Calculations on Hf2SrBaO6 (P4/mmm) (+1.5% biaxial (110) strain at constant perpendicular cell length) with PET-OMAD-S (machine-learned potential) yield a strain energy per atom of 7.434 meV/atom and a ⟨σ∥⟩ (tension positive) of 5.460 GPa.
Calculations on VMo3S7Se (P3m1) (-0.5% (0001) biaxial strain) with DFT-LDA (remark: doubtful) yield a strain energy per atom of 0.793 meV/atom and a ⟨σ∥⟩ (tension positive) of -1.419 GPa.
Calculations on NbTaK2O6 (P4/mmm) (ε_[001] = +1.2%, uniaxial) with PET-OMat-S (machine-learned potential) yield a strain energy per atom of 2.036 meV/atom and a uniaxial stress (+ tensile, − compressive) of 4.076 GPa.
With PET-OMat-S (machine-learned potential), we obtain for pyrite-type PtP2 (Pa-3) (+3% biaxial strain in the (001) plane, other dimensions held) a strain energy per atom of 34.72 meV/atom and a ⟨σ∥⟩ (tension positive) of 10.95 GPa.
With MACE-MPA-0 (machine-learned potential), we obtain for ordered Ga0.625Al0.375N (Cm) (-1.2% (001) biaxial strain) a strain energy per atom of 4.226 meV/atom and a ⟨σ∥⟩ (tension positive) of -5.106 GPa.
Calculations on IrRhCo2 (R-3m) (+2.25% shear strain between [0001] and [1-100]) with SevenNet-0 (machine-learned potential) yield a strain energy per atom of 1.071 meV/atom and a τ of 1.228 GPa.
With GFN1-xTB (tight binding), we obtain for ordered Ge0.9Si0.1 (R3m) (+2% [11-20] uniaxial strain, lateral dimensions fixed) a strain energy per atom of 3.438 meV/atom and a uniaxial stress (+ tensile, − compressive) of 2.215 GPa.
Calculations on LaYRu4Sb4 (C2/m) (+0.75% uniaxial strain along [001]) with MACE-MPA-0 (machine-learned potential) yield a strain energy per atom of 0.353 meV/atom and a uniaxial stress (+ tensile, − compressive) of 0.716 GPa.
With revPBE+D3(BJ), we obtain for hcp La (+1.6% (0001) biaxial strain) (remark: doubtful) a strain energy per atom of 3.387 meV/atom.
With CHGNet 0.3.0 (machine-learned potential), we obtain for BiHfBaNaO6 (F-43m) (ε_[110] = -2.25%, uniaxial) a strain energy per atom of 1.244 meV/atom and a uniaxial stress (+ tensile, − compressive) of -2.926 GPa.
With PET-OMat-S (machine-learned potential), we obtain for TiHfCr2N4 (P2/m) (sheared by +2.4% between the [100] and [010] axes) a strain energy per atom of 2.319 meV/atom and a τ of 3.169 GPa.
With SevenNet-l3i5 (machine-learned potential), we obtain for SnTi3 (Pm-3m) (+1.5% [001] uniaxial strain, lateral dimensions fixed) a strain energy per atom of 1.560 meV/atom and a uniaxial stress (+ tensile, − compressive) of 1.828 GPa.
With PBE+D3(BJ), we obtain for Mo2WZrS8 (Pmm2) (+2% [100] uniaxial strain, lateral dimensions fixed) a strain energy per atom of 4.210 meV/atom and a uniaxial stress (+ tensile, − compressive) of 3.759 GPa.
Calculations on SnGe4Se5 (Cm) (-3% biaxial strain in the (001) plane, other dimensions held) with DFT-LDA yield a strain energy per atom of 19.01 meV/atom and a ⟨σ∥⟩ (tension positive) of -4.792 GPa.
Calculations on GaBAs2 (R3m) (+1% (10-10) biaxial strain) with DFT (PBEsol) yield a strain energy per atom of 2.274 meV/atom and a ⟨σ∥⟩ (tension positive) of 2.088 GPa.
Calculations on YSc3B2N6 (Cm) (-2% (100) biaxial strain) with DFT (PBEsol) yield a strain energy per atom of 7.319 meV/atom and a ⟨σ∥⟩ (tension positive) of -4.007 GPa.
With CHGNet 0.3.0 (machine-learned potential), we obtain for otavite (CdCO3) (+4.5% biaxial (0001) strain at constant perpendicular cell length) a strain energy per atom of 28.41 meV/atom and a ⟨σ∥⟩ (tension positive) of 7.772 GPa.
With r2SCAN meta-GGA, we obtain for calcite-type InBO3 (R-3c) (-4.5% biaxial (10-10) strain at constant perpendicular cell length) (remark: doubtful) a strain energy per atom of 59.66 meV/atom.
Calculations on PtZr3S8 (R-3m) (-3% biaxial (11-20) strain at constant perpendicular cell length) with DFT (PBE) yield a strain energy per atom of 12.94 meV/atom and a ⟨σ∥⟩ (tension positive) of -3.146 GPa.
Calculations on TiSi (Cmmm) (ε_[001] = -2.4%, uniaxial) with MACE-MPA-0 (machine-learned potential) yield a strain energy per atom of 3.355 meV/atom and a uniaxial stress (+ tensile, − compressive) of -3.076 GPa.
With MEAM (force field), we obtain for 21R-SiC (ε_[1-100] = +3%, uniaxial) a strain energy per atom of 10.16 meV/atom and a uniaxial stress (+ tensile, − compressive) of 10.54 GPa.
With DFT (PBEsol), we obtain for FeGe2 (Fmmm) (+1% (110) biaxial strain) a strain energy per atom of 2.642 meV/atom and a ⟨σ∥⟩ (tension positive) of 3.118 GPa.
Calculations on β-tridymite SiO2 (P6_3/mmc) (+2% (0001) biaxial strain) with CHGNet 0.3.0 (machine-learned potential) yield a strain energy per atom of 10.51 meV/atom and a ⟨σ∥⟩ (tension positive) of 4.904 GPa.
With rigid-ion Morse (force field), we obtain for TiGe2O6 (C2) (-3% biaxial strain in the (010) plane, other dimensions held) a strain energy per atom of 3.463 meV/atom and a ⟨σ∥⟩ (tension positive) of -1.078 GPa.